| Formula | Space group | Case | Method | Remark | Result |
|---|---|---|---|---|---|
| zinc-blende InP | F-43m, No. 216 | nearest-neighbor H_{i}–N_{P} pair, charge +1, atom: P with 4 In at 2.49 to 2.60 Å, 3.8 Å from the defect | HSE06 ΔSCF on r²SCAN geometries | such values missed their lab check, which had only other elements; one k-point can split like atoms by about 0.3 eV | ΔE_B(P 2p) relative to the perfect crystal 0.43 eV |
| zinc-blende GaP | - | Ge_{P}, charge -1, atom: P with 4 Ga at 2.34 to 2.37 Å, 3.9 Å from the defect | HSE06 ΔSCF on r²SCAN geometries | such values missed their lab check, which had only other elements; one k-point can split like atoms by about 0.3 eV | ΔE_B(P 2p) relative to the perfect crystal -0.34 eV |
| 4H-SiC | - | nearest-neighbor Si_{C}–P_{C} pair, 4H polytype, charge +1, on the C site with 4 Si at 1.88 to 1.90 Å and the C site with 4 Si at 1.89 Å, atom: P with 4 Si at 2.13 to 2.15 Å, part of the defect | r²SCAN ΔSCF | such values missed their lab check, which had only other elements | P 2p core-level binding energy shift relative to substitutional P on the Si site in charge state +1 -3.09 eV; P 2p BE shift due to initial-state effects, relative to the P-on-Si defect at q = +1 -2.97 eV; core-hole screening contribution to the P 2p binding-energy shift with respect to substitutional P_Si with charge +1 -0.12 eV |